Calculated properties

Within GGA-PBEsol, Cd4ZnTe5 in Imm2 (remark: doubtful: it includes the strain energy of another functional's geometry) is found to have an E_form of -0.29 eV atom⁻¹. Ga3InSb4 in Amm2 was studied in PBE+D3(BJ), where its E_form equals -0.09 eV atom⁻¹. AlGaN5Sc3 in Imm2 was studied in GGA-PBE, where its E_form equals -1.32 eV atom⁻¹. AlF6LiNa2 in Fm-3m was studied in GGA-PBE, where its E_form equals -3.14 eV atom⁻¹. Within optB88-vdW, Pt5SSe7Te2 in Cm (remark: doubtful: it includes the strain energy of another functional's geometry) is found to have an E_form of -0.33 eV atom⁻¹. Within GGA-PBE, Co2FeMn in Immm is found to have an E_form of 0.05 eV atom⁻¹. Within SCAN, CaCu5-type Cu5La in P6/mmm (remark: doubtful: it includes the strain energy of another functional's geometry) is found to have an E_form of -0.16 eV atom⁻¹. When it is measured, the formation enthalpy is -75.7 kJ/mol (298 K). Within GGA-PBEsol, Ta6CN2 in P-31m (remark: doubtful: it includes the strain energy of another functional's geometry) is found to have an E_form of -1.03 eV atom⁻¹. Within PET-OMat-S (machine-learned potential), HfZr in P-6m2 is found to have an E_form of 0.00 eV atom⁻¹. Within MS2, B4HfV in Immm (remark: doubtful: it includes the strain energy of another functional's geometry) is found to have an E_form of -0.80 eV atom⁻¹. Al3AsInN2P in Pm was studied in DFT-LDA (remark: doubtful: it includes the strain energy of another functional's geometry), where its E_form equals -0.67 eV atom⁻¹. Al12Hf3Zr in Amm2 was studied in GGA-PBEsol (remark: doubtful: it relaxed to a cell whose proportions differ from the given one's by over 8%), where its E_form equals -0.43 eV atom⁻¹.